formula; space group; case; method; remark; result; experiment
HfZr3O8; P1; (111) surface; r2SCAN meta-GGA; -; surface energy 1.37 J/m2; -
orthorhombic Cu2BaAs4; Fddd; -; r2SCAN meta-GGA; -; magnetic moment 0.00 μB/atom; -
rhombohedral PbCs6F8; R-3; -; PBE0; -; "calculated least direct gap 6.87 eV; density 4.94 g/cm³; energy above competing phases 43 meV/atom"; -
Ag3Au4; Immm; -; r2SCAN meta-GGA; -; "shear modulus 29 GPa; Young's modulus 80 GPa"; -
CuSb; P63/mmc; -; rev-vdW-DF2; -; "density 7.86 g/cm³; energy above competing phases 31 meV/atom; states at Fermi level 0.48 per eV per atom"; -
Zn2SnSiP4; I-4; -; r2SCAN meta-GGA; -; formation energy -0.34 eV/atom; -
YScSe3; Pnma; (121) surface; r²SCAN+rVV10; -; ionization potential 5.94 eV; -
K2PbIn2O6; C2/m; -; AMSET without the carriers' screening of phonons (r²SCAN's bands fitted to HSE06's, with spin-orbit coupling); -; "share of polar phonons in the pure crystal's scattering of electrons at 900 K 99 %; ratio of the best axis's peak power factor with electrons at 900 K by AMSET to the worst axis's at that doping 2.3; peak power factor with electrons at 900 K by AMSET along the best axis 2.6 μW/(cm K²); conductivity with 10¹⁹ electrons per cm³ at 900 K by AMSET 12 S/cm; mobility with 10¹⁹ electrons per cm³ at 900 K by AMSET 8 cm²/(V s)"; -
trigonal Ge3Te2Se; P-3m1; -; r²SCAN+rVV10; -; volume 24.6 Å³/atom; -
monoclinic ZnMg2S3; Cc; -; G0W0 with spin-orbit coupling; -; calculated band gap 4.82 eV; -
Rb3NaRu2O8; P-3m1; (01-11) surface; r2SCAN meta-GGA; -; surface energy 0.30 J/m2; -
Ca2La2MgTi3O12; P1; -; HSE06 hybrid DFT; without LO-TO splitting; highest zone-center phonon 791 cm-1; -
CaTe; F-43m; -; r2SCAN meta-GGA; -; "density 3.14 g/cm³; energy above competing phases 282 meV/atom; cohesive energy 3.82 eV/atom"; "CaTe (B1, Fm-3m): density = 4.33 g/cm³; CaTe (Fm-3m): cohesive energy = 662 kJ/mol (heats of formation)"
tetragonal ZnCd2MgTe4; I-4; -; DD-r²SCANH with spin-orbit coupling; -; calculated band gap 2.18 eV; -
tetragonal Al2Fe6C; P4/mmm; -; r2SCAN meta-GGA; -; formation energy -0.08 eV/atom; -
monoclinic Ti2Fe4O9; Cc; -; r²SCAN+U; without LO-TO splitting; highest zone-center phonon 732 cm-1; -
B3 AlSb; -; -; HSE06 hybrid DFT; -; calculated band gap 1.77 eV; band gap = 1.6 eV (zincblende, 0 K)
Al4SnSb2Se; I-42m; -; AMSET without the carriers' screening of phonons (r²SCAN's bands fitted to HSE06's, with spin-orbit coupling); -; "share of polar phonons in the pure crystal's scattering of holes at 600 K 86 %; ratio of the best axis's peak power factor with holes at 600 K by AMSET to the worst axis's at that doping 1.6; peak power factor with holes at 600 K by AMSET along the best axis 46.3 μW/(cm K²); conductivity with 10¹⁹ holes per cm³ at 600 K by AMSET 46 S/cm; mobility with 10¹⁹ holes per cm³ at 600 K by AMSET 29 cm²/(V s)"; -
tetragonal ordered Ga0.5Al0.5P; P-4m2; -; HSE06 hybrid DFT; -; "highest vibration at Γ, without the longitudinal shift, in HSE06 442 cm⁻¹; scattering efficiency of the strongest Raman line between 150 and 450 cm⁻¹ in HSE06 307.4 10⁻⁹ per cm and steradian; scattering efficiency of all the Raman lines between 150 and 450 cm⁻¹, longitudinal ones aside, in HSE06 641.8 10⁻⁹ per cm and steradian; share of the strongest Raman line between 150 and 450 cm⁻¹ in the spectrum's area, in HSE06 46 %; strongest Raman line between 150 and 450 cm⁻¹ in HSE06 353 cm⁻¹"; -
TaRu2; Pnma; gap: HSE06; r²SCAN+rVV10, with independent particles; -; "thickness for an optical density of 3 at 193 nm 36 nm; film's refractive index n at 193 nm 1.36; film's extinction coefficient k at 193 nm 3.01"; -
orthorhombic ZrLa2O5; Pnma; -; HSE06 hybrid DFT; -; static dielectric constant 25.3; -
monoclinic V2CaO6; C2/m; -; HSE06 hybrid DFT; -; magnetic moment 0.00 μB/atom; -
rhombohedral Ga4Co2Mn; R-3m; -; r2SCAN meta-GGA; -; bulk modulus 143 GPa; -
K2Cu3Ge5O14; P-1; -; Meep, on r²SCAN+U with the gap of HSE06; -; "wire-grid extinction ratio at 193 nm 8.4 dB; wire-grid transmittance at 193 nm 58 %"; -
monoclinic GeTeS; P21/c; -; r²SCAN+rVV10; -; lattice thermal conductivity in its best direction at 300 K by the Boltzmann equation in r2SCAN 3.15 W/(m K); -
cubic Nb4Ba3O12; Im-3m; -; Boltzmann equation in r²SCAN; "without scattering by electrons; metallic, and in good metals electrons carry most of the heat; the lattice part leaves out scattering by electrons, so may be too high"; "electronic thermal conductivity by Wiedemann Franz at 300 K (r2SCAN) 39.00 W/(m K); ratio of the best direction's lattice thermal conductivity to the worst's at 300 K by the Boltzmann equation in r2SCAN 1.00; lattice thermal conductivity in r2SCAN at 300 K in the worst direction 9.35 W/(m K); mean lattice thermal conductivity at 300 K by the Boltzmann equation in r2SCAN 9.35 W/(m K)"; -
hexagonal SnPtSm; P-62m; -; r2SCAN meta-GGA; -; "shear modulus 56 GPa; Young's modulus 145 GPa"; -
monoclinic Ni3Cd2O8; C2/m; -; r²SCAN+U; -; bulk modulus 163 GPa; -
monoclinic TiKPSe5; C2/m; -; strained cells' levels (r²SCAN, without spin-orbit coupling); -; holes' deformation potential 0.9 eV; -
rhombohedral Bi2TeS2; R-3m; -; perturbation theory (r²SCAN); -; electronic permittivity, as AMSET was given it 15.5; -
hexagonal SrNaAs; P-62m; (11-21) face; r2SCAN meta-GGA; may be polar; surface energy 0.68 J/m2; -
orthorhombic VYO3; Pnma; -; r²SCAN+rVV10; -; bulk modulus 204 GPa; -